We ran MACE-MPA-0 (machine-learned potential) on intermetallic Al$_{2}$Ti [Fm$\bar{3}$m] and found that its formation energy from the elements is 0.23 eV atom⁻¹. When delafossite CuLaO$_{2}$(11$\bar{2}$0) (9.5 Å film) is calculated with GGA-PBE (remark: doubtful: it includes the strain energy of another functional's geometry), the surface energy γ is 0.72 J m-2.